Br4CoRbTl (No. 11) by r2SCAN+U+rVV10 -> average volume per atom 33 Å³/atom
K2O4OsRb (No. 119) by HSE06 -> max abs(m) in Os atomic spheres 0.34 μ_B, max abs(m) in O atomic spheres 0.22 μ_B